Crystal & Symmetry & System & Functional & Remark & Magnetic moment [μB per atom] \\
\hline
(110) L10 FeNi surface & - & film 5.2 angstroms in thickness & mBEEF & - & 1.9 \\
trirutile Ta2VO6 & - & - & sX-LDA & not the ground state & 0.3 \\
KRuTeO6 & P312 & - & DFT (r2SCAN) & not the ground state & 0.3 \\
(10-10) Fe3Pt surface & #194 & film 11.2 angstroms in thickness & hybrid DFT (HSE06) & doubtful: the cells may be in different spin or electronic states, so their differences needn't come from the stated change & 2.5 \\
(100) IrRh2Co4 surface & #12 & film 4.2 angstroms in thickness & DFT-LDA & - & 1.2 \\
CeSbTe & - & (001) film, about 9 Å thick, with Se for the outermost Te & PBEsol+SOC & - & 0.2 \\
K2NaCuF6 & #225 & - & DFT (r2SCAN) & not the ground state & 0.2 \\
MoMn2B4 & #71 & - & hybrid DFT (HSE06) & - & 0.7 \\
DyH2 & Fm-3m & - & DFT (PBEsol) & - & 1.6 \\
Mg2Cu2HfSiO8 & #12 & - & DFT (PBEsol) & - & 0.1 \\
Al2V2O7 & C2/c & (001) surface, 4.8 Å film & MGGAC & - & 0.2 \\
VAlO3 & P21/m & - & DFT (PBEsol) & not the ground state & 0.4 \\
(100) FePd3 surface & #139 & film 7.7 angstroms in thickness & DFT (PBEsol) & - & 1.1 \\
Fe3Ni4Ga & I4/mmm & (100) surface, 7.1 Å film & DFT (PBEsol) & - & 1.3 \\
(11-20) FeCo7 surface & #187 & film 3.7 angstroms in thickness & hybrid DFT (HSE06) & - & 2.2 \\
BaCoTe2O8 & #12 & - & hybrid DFT (HSE06) & - & 0.2 \\